Simulation summary

| Formula | Space group | System | observed | Theory | Remark | Result |
|---|---|---|---|---|---|---|
| Ge3C | P-3m1 | - | - | GFN1-xTB (tight binding) | - | lowest optical phonon at the zone centre (negative if imaginary) -466.6 cm⁻¹ |
| AgF6Ge | P-1, triclinic | - | - | SevenNet-l3i5 (machine-learned potential) | - | lowest optical phonon at the zone centre (negative if imaginary) 82.82 cm⁻¹ |
| Mg6NPZn2 | P4/mmm, tetragonal | - | - | PBE | - | lowest optical phonon at the zone centre (negative if imaginary) -145.4 cm⁻¹ |
| Co2GaAl | P4/mmm | +3% uniaxial strain along [110] | - | PBEsol | - | lowest optical phonon at the zone centre (negative if imaginary) 177.1 cm⁻¹ |
| Sc3Al2GaN6 | C2/m | - | - | PBEsol | - | lowest optical phonon at the zone centre (negative if imaginary) 82.92 cm⁻¹ |
| TiO2-II | Pbcn | +1.6% uniaxial strain along [001] | unstrained TiO2 (phase not stated): refractive index 2.71 (average index); unstrained TiO2 (rutile, P42/mnm): electronic permittivity 7 (single crystal, direction not clearly stated) | PBEsol | - | lowest optical phonon at the zone centre (negative if imaginary) 141.9 cm⁻¹; mean electronic relative permittivity 7.583; long-wavelength refractive index (mean over directions) 2.754 |
| GaInSeTe | P-6m2, hexagonal | +3.6% uniaxial deformation along [11-20] | - | SevenNet-0+D3(BJ) (machine-learned potential) | - | lowest optical phonon at the zone centre (negative if imaginary) -25.16 cm⁻¹ |
| Bi2Te3 | - | 2D sheet, ε_biax = -1% in plane | - | PBEsol | - | lowest optical phonon at the zone centre (negative if imaginary) 38.01 cm⁻¹ |
| InGaAs2 | P-4m2 | on the lattice of InGaSb2 | - | PBE | - | lowest optical phonon at the zone centre (negative if imaginary) 63.80 cm⁻¹ |
| BrCl2K3 | P-3m1, trigonal | +1% (0001) biaxial strain | - | CHGNet 0.3.0 (machine-learned potential) | - | lowest optical phonon at the zone centre (negative if imaginary) 70.54 cm⁻¹ |
| AuCl3K2 | P-3m1, trigonal | - | - | SevenNet-l3i5 (machine-learned potential) | - | lowest optical phonon at the zone centre (negative if imaginary) -60.59 cm⁻¹ |
| Nb2SSe3 | P-6m2, hexagonal | - | - | GFN1-xTB (tight binding) | - | lowest optical phonon at the zone centre (negative if imaginary) -39.94 cm⁻¹ |
| B1 BrRb | - | +1.5% (110) biaxial strain | unstrained BrRb (Fm-3m): electronic permittivity 2.3 (square of refractive index), refractive index 1.532 (at 2000 nm) | PBEsol | - | lowest optical phonon at the zone centre (negative if imaginary) 77.38 cm⁻¹; mean electronic relative permittivity 2.583; long-wavelength refractive index (mean over directions) 1.607 |
| AgC12 | P6/mmm, hexagonal | - | - | rev-vdW-DF2 | - | lowest optical phonon at the zone centre (negative if imaginary) -30.66 cm⁻¹ |
| NbSi2Ta | R-3m, rhombohedral | - | - | PET-MAD-S 1.6 (machine-learned potential) | - | lowest optical phonon at the zone centre (negative if imaginary) 116.2 cm⁻¹ |
| Pd5SeZn | P4/mmm, tetragonal | - | - | PBEsol | - | lowest optical phonon at the zone centre (negative if imaginary) 87.17 cm⁻¹ |
| B2 YZn | Pm-3m, cubic | +2% (111) biaxial strain, out-of-plane dimension fixed | - | PBEsol | - | lowest optical phonon at the zone centre (negative if imaginary) 132.1 cm⁻¹ |
| O3TiZn | Pna2_1, orthorhombic | -1.5% (001) biaxial strain | - | PET-OMat-S+D3(BJ) (machine-learned potential) | - | lowest optical phonon at the zone centre (negative if imaginary) 94.56 cm⁻¹ |
| GeSi2 | P-3m1, trigonal | -1% (0001) biaxial strain | - | GFN1-xTB (tight binding) | - | lowest optical phonon at the zone centre (negative if imaginary) 59.68 cm⁻¹ |
| TaVN2 | P-6m2 | -1% biaxial strain in the (0001) plane | - | r2SCAN | - | lowest optical phonon at the zone centre (negative if imaginary) 227.2 cm⁻¹ |
| MnNi2Pt | Pmmm, orthorhombic | - | - | SevenNet-l3i5 (machine-learned potential) | not the ground state | lowest optical phonon at the zone centre (negative if imaginary) 68.62 cm⁻¹ |
| Hg4SeTe3 | P-43m | -3.6% uniaxial strain along [111], other dimensions held | - | PBE | - | lowest optical phonon at the zone centre (negative if imaginary) 10.55 cm⁻¹ |
| CoTa2 | Fm-3m, cubic | - | - | SevenNet-0 (machine-learned potential) | - | lowest optical phonon at the zone centre (negative if imaginary) 96.13 cm⁻¹ |
| AlGa3N4 | Pm, monoclinic | - | - | PBE | - | lowest optical phonon at the zone centre (negative if imaginary) 137.6 cm⁻¹; mean electronic relative permittivity 5.552; long-wavelength refractive index (mean over directions) 2.356 |